{"formula": "Gd–Ti co-doped polar o-phase HfO2 (Pca2_1) with Gd on 12.5% and Ti on 6.25% of cation sites, compensated by vacancies on 3.12% of O sites", "case": "stress-free, one Hf26Gd4Ti2O62 SQS, monodomain, 1 = long axis, 3 = polarization direction with fluorite as the nonpolar reference", "xc": "PBEsol", "remark": "not checked against measurements; the polar phase is strongly distorted", "elastic constant C11 [GPa]": 349, "elastic constant C22 [GPa]": 376, "elastic constant C33 [GPa]": 377, "elastic constant C23 [GPa]": 129, "elastic constant C13 [GPa]": 112, "elastic constant C12 [GPa]": 143}
{"formula": "polar orthorhombic (Pca21) HfO2 with Ti on 6.25% of the cation sites", "case": "film orientation (001), biaxial strain -3%, alloy model: one Hf30Ti2O64 SQS, domain state: single, tensor axes: 1 = long axis, 3 = P direction from the fluorite reference", "xc": "PBEsol", "remark": "not checked against measurements", "elastic constant C11 [GPa]": 486, "elastic constant C22 [GPa]": 403, "elastic constant C33 [GPa]": 431, "elastic constant C23 [GPa]": 164, "elastic constant C13 [GPa]": 153, "elastic constant C12 [GPa]": 220}
{"formula": "wurtzite GaN with Zn on 8.33% of the cation sites and Ti on 8.33% of the cation sites", "case": "stress-free, one quasi-random Ga40Zn4Ti4N48 cell, single domain", "xc": "PBEsol", "remark": "not checked against measurements", "elastic constant C11 [GPa]": 320, "elastic constant C12 [GPa]": 131, "elastic constant C13 [GPa]": 101, "elastic constant C33 [GPa]": 338, "elastic constant C44 [GPa]": 82}
{"formula": "Ga- and Ta-codoped o-Hf0.5Zr0.5O2 (Pca2₁), Ga at 6.25% and Ta at 6.25% of the cation sublattice", "case": "stress-free, one Hf14Zr14Ga2Ta2O64 SQS, monodomain, 1 = long axis, 3 = polarization direction with fluorite as the nonpolar reference", "xc": "r2SCAN", "remark": "not checked against measurements", "elastic constant C11 [GPa]": 307, "elastic constant C22 [GPa]": 384, "elastic constant C33 [GPa]": 390, "elastic constant C23 [GPa]": 127, "elastic constant C13 [GPa]": 86, "elastic constant C12 [GPa]": 114}
{"formula": "polar orthorhombic (Pca21) Hf0.5Zr0.5O2 with Lu on 6.25% of the cation sites and compensating vacancies on 1.56% of the O sites", "case": "film orientation (111), biaxial strain 0%, alloy model: one Hf15Zr15Lu2O63 SQS, domain state: single, tensor axes: 1 = long axis, 3 = P direction from the fluorite reference", "xc": "r2SCAN+rVV10", "remark": "not checked against measurements", "elastic constant C11 [GPa]": 379, "elastic constant C22 [GPa]": 391, "elastic constant C33 [GPa]": 387, "elastic constant C23 [GPa]": 130, "elastic constant C13 [GPa]": 117, "elastic constant C12 [GPa]": 152}
{"formula": "polar orthorhombic (Pca21) ZrO2 with La on 6.25% of the cation sites and Nb on 6.25% of the cation sites", "case": "(001) film at 0% biaxial strain, one quasi-random Zr28La2Nb2O64 cell, single domain, axis 1 the long one and 3 along the polarization as counted from fluorite", "xc": "LDA", "remark": "not checked against measurements", "elastic constant C11 [GPa]": 371, "elastic constant C22 [GPa]": 383, "elastic constant C33 [GPa]": 355, "elastic constant C23 [GPa]": 136, "elastic constant C13 [GPa]": 124, "elastic constant C12 [GPa]": 157}
{"formula": "wurtzite AlN co-doped with Ca (25% of cation sites) and Zr (25% of cation sites)", "case": "zero stress, single Al24Ca12Zr12N48 SQS, monodomain state", "xc": "HSE06", "remark": "not checked against measurements", "elastic constant C11 [GPa]": 223, "elastic constant C12 [GPa]": 127, "elastic constant C13 [GPa]": 103, "elastic constant C33 [GPa]": 141, "elastic constant C44 [GPa]": 78}
{"formula": "wurtzite AlN co-doped with Mg (25% of cation sites) and Ta (12.5% of cation sites)", "case": "(0001) film, -2% epitaxial strain, one Al30Mg12Ta6N48 SQS supercell, single-domain state", "xc": "LDA", "remark": "not checked against measurements", "elastic constant C11 [GPa]": 320, "elastic constant C12 [GPa]": 152, "elastic constant C13 [GPa]": 119, "elastic constant C33 [GPa]": 273, "elastic constant C44 [GPa]": 78}
{"formula": "wurtzite GaN co-doped with Zn (8.33% of cation sites) and Zr (8.33% of cation sites)", "case": "(0001) film, -2% epitaxial strain, one Ga40Zn4Zr4N48 SQS supercell, single-domain state", "xc": "PBEsol", "remark": "not checked against measurements", "elastic constant C11 [GPa]": 334, "elastic constant C12 [GPa]": 156, "elastic constant C13 [GPa]": 113, "elastic constant C33 [GPa]": 356, "elastic constant C44 [GPa]": 73}
{"formula": "In-doped wurtzite GaN with In on 16.7% of cation sites", "case": "(0001) film, +3% epitaxial strain, one Ga40In8N48 SQS supercell, single-domain state", "xc": "r2SCAN+rVV10", "remark": "not checked against measurements", "elastic constant C11 [GPa]": 284, "elastic constant C12 [GPa]": 91, "elastic constant C13 [GPa]": 88, "elastic constant C33 [GPa]": 304, "elastic constant C44 [GPa]": 90}
{"formula": "polar orthorhombic (Pca21) HfO2 with Mn on 3.12% of the cation sites and compensating vacancies on 1.56% of the O sites", "case": "stress-free, one Hf31MnO63 SQS, monodomain, 1 = long axis, 3 = polarization direction with fluorite as the nonpolar reference", "xc": "PBEsol", "remark": "not checked against measurements", "elastic constant C11 [GPa]": 374, "elastic constant C22 [GPa]": 380, "elastic constant C33 [GPa]": 380, "elastic constant C23 [GPa]": 127, "elastic constant C13 [GPa]": 116, "elastic constant C12 [GPa]": 145}
{"formula": "oxygen-deficient, yttrium-doped HfO2 in the polar Pca21 structure (compensating vacancies on 1.56% of O sites, dopants on 6.25% of cation sites and filling adjacent cation layers one by one along the c axis)", "case": "stress-free Hf30Y2O63 cell, monodomain, 1 = long axis, 3 = polarization direction with fluorite as the nonpolar reference", "xc": "r2SCAN", "remark": "not checked against measurements", "elastic constant C11 [GPa]": 373, "elastic constant C22 [GPa]": 399, "elastic constant C33 [GPa]": 392, "elastic constant C23 [GPa]": 130, "elastic constant C13 [GPa]": 109, "elastic constant C12 [GPa]": 146}
{"formula": "wurtzite AlN co-doped with B (8.33% of cation sites) and Y (8.33% of cation sites)", "case": "zero stress, single Al40B4Y4N48 SQS, monodomain state", "xc": "PBEsol", "remark": "not checked against measurements", "elastic constant C11 [GPa]": 285, "elastic constant C12 [GPa]": 103, "elastic constant C13 [GPa]": 115, "elastic constant C33 [GPa]": 304, "elastic constant C44 [GPa]": 93}
{"formula": "polar orthorhombic (Pca21) ZrO2 with Bi on 18.8% of the cation sites and compensating vacancies on 4.69% of the O sites", "case": "stress-free, one Zr26Bi6O61 SQS, monodomain, 1 = long axis, 3 = polarization direction with fluorite as the nonpolar reference", "xc": "PBEsol", "remark": "not checked against measurements; a more distorted form of the stress-free polar phase is lower", "elastic constant C11 [GPa]": 267, "elastic constant C22 [GPa]": 250, "elastic constant C33 [GPa]": 292, "elastic constant C23 [GPa]": 110, "elastic constant C13 [GPa]": 89, "elastic constant C12 [GPa]": 101}
{"formula": "Al–Si co-doped polar o-phase Hf0.5Zr0.5O2 (Pca2_1) with Al on 12.5% and Si on 6.25% of cation sites, compensated by vacancies on 3.12% of O sites", "case": "stress-free, one Hf13Zr13Al4Si2O62 SQS, monodomain, 1 = long axis, 3 = polarization direction with fluorite as the nonpolar reference", "xc": "LDA", "remark": "not checked against measurements", "elastic constant C11 [GPa]": 303, "elastic constant C22 [GPa]": 357, "elastic constant C33 [GPa]": 374, "elastic constant C23 [GPa]": 133, "elastic constant C13 [GPa]": 117, "elastic constant C12 [GPa]": 139}
{"formula": "Be-doped wurtzite ZnO with Be on 41.7% of cation sites", "case": "zero stress, single Zn28Be20O48 SQS, monodomain state", "xc": "LDA", "remark": "not checked against measurements", "elastic constant C11 [GPa]": 275, "elastic constant C12 [GPa]": 136, "elastic constant C13 [GPa]": 123, "elastic constant C33 [GPa]": 299, "elastic constant C44 [GPa]": 62}
{"formula": "Gd-doped wurtzite GaN with Gd on 33.3% of cation sites", "case": "(0001) film, 0% epitaxial strain, one Ga32Gd16N48 SQS supercell, single-domain state", "xc": "PBEsol", "remark": "not checked against measurements", "elastic constant C11 [GPa]": 217, "elastic constant C12 [GPa]": 118, "elastic constant C13 [GPa]": 112, "elastic constant C33 [GPa]": 210, "elastic constant C44 [GPa]": 55}
{"formula": "B-doped wurtzite GaN with B on 12.5% of cation sites", "case": "zero stress, single Ga42B6N48 SQS, monodomain state", "xc": "HSE06", "remark": "not checked against measurements", "elastic constant C11 [GPa]": 394, "elastic constant C12 [GPa]": 139, "elastic constant C13 [GPa]": 107, "elastic constant C33 [GPa]": 417, "elastic constant C44 [GPa]": 110}
{"formula": "wurtzite GaN co-doped with Sr (4.17% of cation sites) and Hf (4.17% of cation sites)", "case": "zero stress, single Ga44Sr2Hf2N48 SQS, monodomain state", "xc": "r2SCAN+rVV10", "remark": "not checked against measurements", "elastic constant C11 [GPa]": 322, "elastic constant C12 [GPa]": 135, "elastic constant C13 [GPa]": 106, "elastic constant C33 [GPa]": 339, "elastic constant C44 [GPa]": 85}
{"formula": "wurtzite Zn0.67Mg0.33O with Ca on 8.33% of the cation sites", "case": "stress-free, one quasi-random Zn28Mg16Ca4O48 cell, single domain", "xc": "r2SCAN", "remark": "not checked against measurements", "elastic constant C11 [GPa]": 192, "elastic constant C12 [GPa]": 115, "elastic constant C13 [GPa]": 102, "elastic constant C33 [GPa]": 165, "elastic constant C44 [GPa]": 43}
{"formula": "wurtzite GaN co-doped with Ca (4.17% of cation sites) and Zr (4.17% of cation sites)", "case": "zero stress, single Ga44Ca2Zr2N48 SQS, monodomain state", "xc": "PBEsol", "remark": "not checked against measurements", "elastic constant C11 [GPa]": 309, "elastic constant C12 [GPa]": 128, "elastic constant C13 [GPa]": 102, "elastic constant C33 [GPa]": 322, "elastic constant C44 [GPa]": 82}
{"formula": "polar orthorhombic (Pca21) Hf0.5Zr0.5O2 with Ca on 9.38% of the cation sites and compensating vacancies on 4.69% of the O sites", "case": "stress-free, one Zr15Hf14Ca3O61 SQS, monodomain, 1 = long axis, 3 = polarization direction with fluorite as the nonpolar reference", "xc": "r2SCAN+rVV10", "remark": "not checked against measurements; a more distorted form of the stress-free polar phase is lower", "elastic constant C11 [GPa]": 298, "elastic constant C22 [GPa]": 344, "elastic constant C33 [GPa]": 374, "elastic constant C23 [GPa]": 128, "elastic constant C13 [GPa]": 113, "elastic constant C12 [GPa]": 151}
{"formula": "Gd-doped wurtzite GaN with Gd on 8.33% of cation sites", "case": "(0001) film, -1% epitaxial strain, one Ga44Gd4N48 SQS supercell, single-domain state", "xc": "r2SCAN", "remark": "not checked against measurements", "elastic constant C11 [GPa]": 330, "elastic constant C12 [GPa]": 143, "elastic constant C13 [GPa]": 110, "elastic constant C33 [GPa]": 349, "elastic constant C44 [GPa]": 83}
{"formula": "wurtzite Al0.75Sc0.25N with Ga on 16.7% of the cation sites", "case": "(0001) film at +3% biaxial strain, one quasi-random Al28Sc12Ga8N48 cell, single domain", "xc": "r2SCAN", "remark": "not checked against measurements", "elastic constant C11 [GPa]": 289, "elastic constant C12 [GPa]": 115, "elastic constant C13 [GPa]": 116, "elastic constant C33 [GPa]": 196, "elastic constant C44 [GPa]": 115}
{"formula": "wurtzite GaN co-doped with Zn (25% of cation sites) and Hf (25% of cation sites)", "case": "zero stress, single Ga24Zn12Hf12N48 SQS, monodomain state", "xc": "r2SCAN", "remark": "not checked against measurements", "elastic constant C11 [GPa]": 268, "elastic constant C12 [GPa]": 131, "elastic constant C13 [GPa]": 118, "elastic constant C33 [GPa]": 208, "elastic constant C44 [GPa]": 72}
{"formula": "wurtzite GaN co-doped with Li (2.08% of cation sites) and Zr (4.17% of cation sites)", "case": "zero stress, single Ga45Zr2LiN48 SQS, monodomain state", "xc": "HSE06", "remark": "not checked against measurements", "elastic constant C11 [GPa]": 343, "elastic constant C12 [GPa]": 131, "elastic constant C13 [GPa]": 101, "elastic constant C33 [GPa]": 359, "elastic constant C44 [GPa]": 94}
{"formula": "polar orthorhombic (Pca21) Hf0.5Zr0.5O2", "case": "stress-free, one quasi-random Hf16Zr16O64 cell, single domain, axis 1 the long one and 3 along the polarization as counted from fluorite", "xc": "LDA", "remark": "not checked against measurements", "elastic constant C11 [GPa]": 419, "elastic constant C22 [GPa]": 407, "elastic constant C33 [GPa]": 388, "elastic constant C23 [GPa]": 137, "elastic constant C13 [GPa]": 133, "elastic constant C12 [GPa]": 171}
{"formula": "Y–Ga co-doped polar o-phase Hf0.5Zr0.5O2 (Pca2_1) with Y on 3.12% and Ga on 3.12% of cation sites, compensated by vacancies on 1.56% of O sites", "case": "stress-free, one Hf15Zr15YGaO63 SQS, monodomain, 1 = long axis, 3 = polarization direction with fluorite as the nonpolar reference", "xc": "r2SCAN+rVV10", "remark": "not checked against measurements", "elastic constant C11 [GPa]": 358, "elastic constant C22 [GPa]": 396, "elastic constant C33 [GPa]": 392, "elastic constant C23 [GPa]": 133, "elastic constant C13 [GPa]": 112, "elastic constant C12 [GPa]": 149}
{"formula": "Y-doped wurtzite Al0.67Sc0.33N with Y on 8.33% of cation sites", "case": "(0001) film, -3% epitaxial strain, one Al28Sc16Y4N48 SQS supercell, single-domain state", "xc": "LDA", "remark": "not checked against measurements", "elastic constant C11 [GPa]": 285, "elastic constant C12 [GPa]": 164, "elastic constant C13 [GPa]": 136, "elastic constant C33 [GPa]": 243, "elastic constant C44 [GPa]": 70}
{"formula": "polar orthorhombic (Pca21) HfO2 with Sc on 6.25% of the cation sites and Nb on 6.25% of the cation sites", "case": "stress-free, one quasi-random Hf28Sc2Nb2O64 cell, single domain, axis 1 the long one and 3 along the polarization as counted from fluorite", "xc": "HSE06", "remark": "not checked against measurements", "elastic constant C11 [GPa]": 357, "elastic constant C22 [GPa]": 415, "elastic constant C33 [GPa]": 408, "elastic constant C23 [GPa]": 130, "elastic constant C13 [GPa]": 97, "elastic constant C12 [GPa]": 134}
{"formula": "Y-doped wurtzite Al0.75Sc0.25N with Y on 8.33% of cation sites", "case": "zero stress, single Al32Sc12Y4N48 SQS, monodomain state", "xc": "r2SCAN", "remark": "not checked against measurements", "elastic constant C11 [GPa]": 292, "elastic constant C12 [GPa]": 146, "elastic constant C13 [GPa]": 126, "elastic constant C33 [GPa]": 225, "elastic constant C44 [GPa]": 96}
{"formula": "La–Sc co-doped polar o-phase Hf0.5Zr0.5O2 (Pca2_1) with La on 3.12% and Sc on 3.12% of cation sites, compensated by vacancies on 1.56% of O sites", "case": "stress-free, one Hf15Zr15LaScO63 SQS, monodomain, 1 = long axis, 3 = polarization direction with fluorite as the nonpolar reference", "xc": "LDA", "remark": "not checked against measurements", "elastic constant C11 [GPa]": 395, "elastic constant C22 [GPa]": 379, "elastic constant C33 [GPa]": 373, "elastic constant C23 [GPa]": 127, "elastic constant C13 [GPa]": 129, "elastic constant C12 [GPa]": 160}